Calculated properties

According to RPBE//rev-vdW-DF2, the reaction Ru(PhEt)(chd)* + O* → Ru(cyclo[CH2CHCHCHCHCH])(PhEt)* + OH* on Ru(0001) precovered with 7.5 O per nm² (1.59 nm² cell, PhEt: ethylbenzene, chd: 1,3-cyclohexadiene) (remark: the clean surface's cell may differ in width) has a transition-state energy relative to that on the clean surface, both referenced to the gas phase of -0.20 eV.
According to RPBE//rev-vdW-DF2, the reaction Rh(cod)(Cp)* → Rh(Cp)* + cod* on Rh(111) precovered with 5.1 O per nm² (1.57 nm² cell, cod: 1,5-cyclooctadiene) (remark: DFT didn't follow the whole path; the clean surface's value is doubtful) has a transition-state energy relative to that on the clean surface, both referenced to the gas phase of -0.04 eV.
According to rev-vdW-DF2, the reaction MoF* → Mo* + F* on Si-terminated tetragonal MoSi2(112) precovered with 12.1 F per nm² (lateral cell area: 1.24 nm²) (remark: this method missed its lab check on clean surfaces' barriers; the barrier may be too high, as the path starts above the reactants' lowest state; the surface itself rearranges; the layer rearranges into a higher form than its reference, and a lower one may exist; may include a further rebuilding of the surface) has a transition-state energy relative to that on the clean surface, both referenced to the gas phase of 2.78 eV.
At the optB88-vdW//rev-vdW-DF2 level, the surface reaction HCOOH_ads → COOH_ads + H_ads on Mo(110) with 10.7 × 10¹⁴ cm⁻² of preadsorbed O (lateral cell area: 1.12 nm²) (remark: the same calculation in rev-vdW-DF2 missed its lab check on clean surfaces' barriers; the layer has a lower arrangement that the search missed; the barrier may be far too high, as the path may not begin at the reactant's lowest pose; counts from the reactant's rearranged layer; the top may be too high, as its layer is in a higher form than the reactant's) shows a transition-state energy relative to that on the clean surface, both referenced to the gas phase of 0.90 eV.
At the r²SCAN+rVV10//rev-vdW-DF2 level, the reaction H2* → 2 H* on Al-terminated θ-CuAl2(001) precovered with 9.6 Cl per nm² (lateral cell area: 1.46 nm²) (remark: the same calculation in rev-vdW-DF2 missed its lab check on clean surfaces' barriers; the layer has a lower arrangement that the search missed; the saddle has no imaginary mode on a rigid slab; the surface itself rearranges; may include a further rebuilding of the surface; DFT didn't follow the whole path; it binds differently on the clean surface) shows a transition-state energy relative to that on the clean surface, both referenced to the gas phase of 0.51 eV.
According to r²SCAN+rVV10//rev-vdW-DF2, the reaction Al(CH3)3* → Al(CH3)2* + CH3* on Al/Ni-terminated NiAl(110) precovered with 0.6 iPr-amd per nm² (1.64 nm² cell, iPr-amd: N,N'-diisopropylacetamidinate) (remark: the same calculation in rev-vdW-DF2 missed its lab check on clean surfaces' barriers; the clean surface's cell may differ in width) has a transition-state energy relative to that on the clean surface, both referenced to the gas phase of -0.02 eV.
At the optB88-vdW//rev-vdW-DF2 level, the reaction Ir(EtCp)(cod)* → Ir(cyclo[C(CHCH3)CHCHCHCH])(cod)* + H* on Ir(111) precovered with 0.6 (EtCp) per nm² (1.61 nm² cell, cod: 1,5-cyclooctadiene) (remark: the same calculation in rev-vdW-DF2 missed its lab check on clean surfaces' barriers; it binds differently on the clean surface) shows a transition-state energy relative to that on the clean surface, both referenced to the gas phase of 0.25 eV.
At the r²SCAN+rVV10//rev-vdW-DF2 level, the reaction Ni(iPr-amd)2* → Ni(CH3CH(CH3)NC(CH2)NCH(CH3)CH3)(iPr-amd)* + H* on Ni/Si-terminated NiSi(111) precovered with 2.6 H per nm² (1.54 nm² cell, iPr-amd: N,N'-diisopropylacetamidinate) (remark: the same calculation in rev-vdW-DF2 missed its lab check on clean surfaces' barriers; the layer rearranges into a higher form than its reference, and a lower one may exist; it binds differently on the clean surface) shows a transition-state energy relative to that on the clean surface, both referenced to the gas phase of 0.64 eV.
At the r²SCAN+rVV10//rev-vdW-DF2 level, Co(CH2CHCH2)(CO)3* decomposition to Co(CH2CHCH)(CO)3* + H* over Co/Si-terminated CoSi(100) with 14.1 atoms/nm² of predeposited silicon (lateral cell area: 1.56 nm²) (remark: the same calculation in rev-vdW-DF2 missed its lab check on clean surfaces' barriers; the surface itself rearranges; the clean surface was searched harder than the layer; the slab's lower magnetic state isn't used; the clean surface's cell may differ in width; it binds differently on the clean surface) shows a transition-state energy relative to that on the clean surface, both referenced to the gas phase of 2.14 eV.